First-principles data

## bare Ru(0001), (cyclopentadienyl)tris(dimethylamido)hafnium adsorbed on a full inhibitor layer of bis(dimethylamino)dimethylsilane (bound by SiMe2(NMe2)2 → SiC6H17N2* + ½ H2; 1.9 per nm²), 1.57 nm² cell
optB88-vdW//r2SCAN+rVV10 results
remark: not checked against measurements
molecular ΔE_ads (negative for binding): -0.96 eV

## methylated amorphous SiO2 (a model of SiOCH), with 2.8 Si-CH3 and 1.4 OH per nm², reaction O-H* + Ru(EtCp)(NC4H4) → O-Ru(EtCp)* + pyrrole (Ru(EtCp)(NC4H4) = (ethylcyclopentadienyl)(pyrrolyl)ruthenium), 1.45 nm² cell
rev-vdW-DF2//r2SCAN+rVV10 results
remark: not checked against measurements; one patch of a glass that a learned potential made; the slab may have a lower form
energy of the adsorbed products relative to the separated reactants: -0.20 eV
overall energy change of reaction from isolated reactants to isolated products: 0.98 eV
desorption energy of the gaseous by-product: 1.18 eV

## MgF2(110), reaction Mg* + 2 F* + Al(CH3)3(g) → Mg vacancy + MgF(CH3)(g) + AlF(CH3)2(g) at a top Mg atom (originally bonded to 5 F), 1.58 nm² surface cell
ωB97M-V//r2SCAN+rVV10 results
remark: r2SCAN+rVV10 missed its lab check on which materials etch
overall energy of reaction per atom etched: 5.80 eV

## Ir(CH2CHCH2)2(CH2CCH2)* → Ir(CH2CHCH2)2* + CH2CCH2* on Si-terminated IrSi(011) (b < a < c)
harmonic transition-state theory on RPBE//rev-vdW-DF2 results
remark: the barrier may be far too high, as the path may not begin at the reactant's lowest pose; no saddle was found on the path
log10(kf/s⁻¹) at 200 °C: 9.1
log10(kf/s⁻¹) at 300 °C: 10.2
log10(kf/s⁻¹) at 400 °C: 10.9
300 °C reverse rate constant per site at unit coverages, log10(k/s⁻¹): 8.8

## β-Si3N4(0001) with 6.0 surface NH2 and 6.0 surface NH species per square nanometre, reaction N-Hf(NEtMe)3* + N2H4 → N-Hf(NEtMe)2(NHNH2)* + HNEtMe (co-reactant's ligand exchange; following N-H* + Hf(NEtMe)4 → N-Hf(NEtMe)3* + HNEtMe; the grafted Hf is bonded to one NH and one NH2 of the surface), 1.50 nm² surface cell
RPBE//r2SCAN+rVV10 results
remark: not checked against measurements
adsorption energy before reaction (negative if bound): -0.35 eV
reaction energy after desorption of the gaseous product, relative to the separated reactants: -0.62 eV
reaction energy ΔE, separated reactants → separated products, at the most favorable site found: -0.59 eV
reaction energy from separated reactants to adsorbed products, before desorption: 0.50 eV
desorption energy of the gaseous product: -1.12 eV

## parallel bilayer of MgCl2 on H-MoTe2 in AbA CaB stacking, sites labeled bottom to top, uppercase for anions and lowercase for cations, strained to the same lattice parameter
optB86b-vdW results
remark: not checked against measurements
energy of the valence band top measured from the vacuum level above: -4.902 eV
vacuum-aligned CBM (top-side vacuum reference): -3.831 eV

## amorphous Ta2O5 surface with an OH density of 4.7 nm⁻², inhibitor layer of butanethiol (bound by BuSH + OH* → C4H9S* + H2O), 1.27 nm² supercell
HSE06-D3(BJ)//r2SCAN+rVV10 results
remark: r2SCAN+rVV10 missed its lab check on layers' densities and losses; one patch of a glass that a learned potential made; the full layer is unfavourable at 200 °C and 100 Pa; the slab has a lower form
coverage at saturation, defined by site exhaustion or by further molecules gaining over 0.6 eV less than the first: 3.1 molecules per nm²

## free-standing (01-11) film of 6 cation layers cut from hexagonal (P-3m1) La2O3, 3.9 × 3.9 × 6.1 Å cell setting, 2×1 lateral supercell, uptake of 5 H2O per 55 Å² of each surface
r2SCAN+rVV10 results
remark: the same calculation in HSE06 missed its lab check; sensitive to the arrangement of H; the k-mesh can miss a band edge
ionisation potential from the bulk valence band maximum averaged over the two faces: 5.88 eV

## gas-phase reaction GaMe2Et → GaHMe2 + C2H4
transition-state theory on ωB97M(2)//PBE0-D3(BJ) results
remark: not checked against measurements
base-10 logarithm of the high-pressure limiting rate constant (in s⁻¹) at 200 °C: -4.8
base-10 logarithm of the high-pressure limiting rate constant (in s⁻¹) at 300 °C: -1.7
base-10 logarithm of the high-pressure limiting rate constant (in s⁻¹) at 400 °C: 0.4

## ZnEt2 adsorbed on Ge(100)-(2×1), with one H on each dimer atom, coverage 0.78 per nm², reacted: split into ZnC2H5 (on Ge) and C2H5 (on Ge), 1 Zn-C bond opened
rev-vdW-DF2//r2SCAN+rVV10 results
remark: not checked against measurements; other products may be lower
adsorption energy of the reacted state relative to the gas-phase molecule (negative if exothermic): -0.70 eV

## Pd2Si (space group #189), Si lattice sites left vacant at random, 3.2 defects per 100 lattice sites, i.e. 10% of the Si sublattice
r2SCAN on PBEsol geometries results
remark: many defects may have changed form on relaxing
rough proportion of the projected density of states (PDOS) at the Fermi energy due to silicon: 13 %
rough proportion of the projected density of states (PDOS) at the Fermi energy due to palladium: 87 %

## Si0.5Ge0.5(100)(2×1) with one Cl per dimer atom, etch step (*Si)GeCl3 + HCl(g) → *SiH + GeCl4(g) (HCl breaking the last Ge-Si back bond; once the site has reacted with 2 Cl2), site with one Ge atom initially bonded to three Cl (2.17, 2.17, 2.17 Å) and one Si (2.52 Å), 1.22 nm² surface cell
r2SCAN+rVV10 results
remark: includes the strain of a crowded layer; one random arrangement of the alloy
product-state length of the new Si-H bond: 1.47 Å

## formation of the SiH3⁻ fragment ion from gas-phase AlH2(SiH3)⁻ by neutral loss of AlH2
ωB97M-V//ωB97X-D3(BJ) results
remark: not checked against measurements
fragmentation energy at 0 K: 2.29 eV

## bare tungsten(110), reaction Hf(NMe2)4 → Hf(NMe2)3* + NMe2* (Hf(NMe2)4 = tetrakis(dimethylamido)hafnium) at a full inhibitor layer of methanesulfonic acid (bound by MeSO3H → CH3SO3* + ½ H2; 6.1 per nm²), less one molecule per cell,, 1.48 nm² periodic slab, gas held at 10 Pa
transition-state theory on optB88-vdW//r2SCAN+rVV10 results
remark: not checked against measurements; a lower path may exist; from a constrained structure, not a true saddle; its electronic state is in doubt; the inhibitors move aside, over an unknown barrier; with estimated vibrations
log10 of the rate constant from the adsorbed state in s⁻¹ at 250 °C: -25.0

## isolated neutral Cu–Ba atom pair, lowest-energy electronic solution found, classical scattering integral over the repulsive part of the pair potential, Cu impact on Ba at rest, energy as E_lab
scalar-relativistic r2SCAN results
remark: not checked against measurements
nuclear stopping cross section per target atom at a projectile energy of 146 eV: 275 eV Å²
nuclear stopping cross section per target atom at a projectile energy of 439 eV: 531 eV Å²
nuclear stopping cross section per target atom at a projectile energy of 1463 eV: 1010 eV Å²
nuclear stopping cross section per target atom at a projectile energy of 4388 eV: 1600 eV Å²

## AlCl3 on fluorinated α-Al2O3(0001) with a terminal F coverage of 5.1 nm⁻² and a bridging F coverage of 5.1 nm⁻², associative (non-dissociative) adsorption at 0.73 nm⁻²
RPBE-D3//r2SCAN+rVV10 results
remark: not checked against measurements
adsorption energy relative to ½ Al2Cl6: -0.64 eV